DFT results

Within LAK on r2SCAN geometries, an O atom (bonded to 1 Ga and 2 Zn; 3.40 Å from the defect) at an O vacancy with one H 2.6 Å away (charge -1; as H on metal; the missing O was bonded to 3 Ga; the metals nearest to the vacant site are Ga at 1.4 Å, Ga at 1.6 Å, Ga at 2.2 Å, Ga at 3.4 Å and Zn at 3.4 Å) in a-Ga-Zn-O (cation ratio Ga:Zn = 2:1) (remark: such values missed their lab check; a learned potential made the glass; metals trap two of the electrons) is found to have a nuclear quadrupole coupling constant C_Q of ¹⁷O of -3.72 MHz.
An O atom (bonded to 3 Ga; 2.81 Å from the defect) at an O vacancy (charge 0; the missing O was bonded to 2 Ga and 1 Zn; nearest metals Zn at 1.6 Å, Ga at 1.7 Å, Ga at 1.7 Å, Ga at 3.2 Å and Ga at 3.7 Å) in a-Ga-Zn-O (cation ratio Ga:Zn = 5:1) was studied in LAK on r2SCAN geometries (remark: such values missed their lab check; a learned potential made the glass), where its nuclear quadrupole coupling constant C_Q of ¹⁷O equals 4.42 MHz.
Sb replacing Zn (SbZn) in ZnTe (zinc telluride) in F-43m, cubic (net spin 0 μB at charge +1 and 1 μB at charge 0) was studied in DFT-HSE06 (remark: one vibration describes it poorly; such barriers missed their lab check, and real ones can be far lower), where its non-radiative electron-capture barrier by Marcus theory, starting from charge state +1 equals 0.01 eV.
As on Ga's site next to B on Ga's site in zinc-blende GaAs in F-43m (charge +1, spin 1/2, about Cs symmetry, nucleus: B with 4 As at 2.13 to 2.16 Å, part of the defect, 2.13 Å from the atom with the most spin) was studied in DD-PBE0 on HSE06 geometries, where its isotropic component of the boron-11 hyperfine interaction equals 6.15 MHz, its dipolar hyperfine coupling T of ¹¹B (A∥ = a$_{iso}$ + 2T) equals 1.35 MHz, its nuclear quadrupole coupling constant of ¹¹B equals -0.13 MHz and its spin density integrated over the atom's Voronoi cell equals 0.024 electrons.